Compound  Symmetry  Functional  Result
Sr16WSi7O32  P1  r2SCAN0  V/N 14.1 Å^3/atom
Pb<sub>6</sub>GeO<sub>8</sub>  No. 216  r²SCAN  modulus of elasticity in shear 19 GPa; tensile modulus 48 GPa
Y<sub>4</sub>Ag<sub>3</sub>Ga  No. 166  r²SCAN  compression modulus 72 GPa
lanthanum dialuminide (LaAl<sub>2</sub>)  No. 191  r²SCAN  magnetic moment per atom 0.00 Bohr magnetons per atom